When Cu$_{2}$InAlTe$_{4}$(100) (space group I$\bar{4}$, no. 82) (6.1 Å thin film) is calculated with r2SCAN+D4, the electron affinity is 4.0 eV.
We ran B3PW91 on Cs3GeF7 (space group P4/mbm) and found that its calculated largest eigenvalue gap in the neighborhood of the Fermi level is 7.136 eV and its calculated gap between the highest occupied and lowest unoccupied levels is 7.136 eV.
We ran SevenNet-0 (machine-learned potential) on La substituting for Sr in Sr2TiAlO6 (space group Fm-3m) (1 in 8) and found that its substitution energy E$_{sub}$ is -3.5 eV.
We ran rMS-RPBEl on sulfur replacing bromine in LiBrF$_{4}$ (space group I$\bar{4}$, no. 82) (dopant: S, 25%) and found that its total magnetic moment per cell is 1 μB and its largest on-site spin moment is 0.423 μB.
We ran r2SCAN+SOC on YPtSn(10$\bar{1}$0) (space group P$\bar{6}$2m, no. 189) (6.4 Å thin film) (remark: doubtful: it includes the strain energy of another functional's geometry) and found that its specific surface energy is 1.4 J/m^2.
When Hf$_{4}$Ta$_{4}$Te$_{3}$Se (space group I4mm, no. 107) is calculated with MACE-MPA-0 (machine-learned potential) (remark: doubtful: it includes the strain energy of another functional's geometry), the formation energy from the elements is -0.5 eV/atom.
We ran r2SCAN+rVV10 on germanium replacing gallium in CuCd$_{2}$GaS$_{4}$ (space group Cm, no. 8) (sublattice concentration 1/4) (remark: doubtful) and found that its total magnetic moment per cell is 0.333 μB and its largest on-site spin moment is 0.057 μB.
We ran GLLB-SC on chlorine replacing fluorine in InCdGaF$_{6}$ (space group P312, no. 149) (sublattice concentration 1/18) and found that its calculated largest eigenvalue gap in the neighborhood of the Fermi level is 4.259 eV and its calculated gap between the highest occupied and lowest unoccupied levels is 4.259 eV.